{"compound": "alpha-quartz GeO2", "space_group": "P3121", "system": "F on O's site next to Y on Ge's site, charge +1, spin 1/2, about C1 symmetry, nucleus: Ge with 4 O at 1.73 to 1.74 Å, 4.41 Å from the atom with the most spin", "method": "r²SCAN on HSE06 geometries", "remark": "the isotropic part lacks core polarization", "isotropic component of the germanium-73 hyperfine tensor [MHz]": 1.02, "anisotropic ⁷³Ge hyperfine coupling constant b (A∥ = a + 2b) [MHz]": -0.02}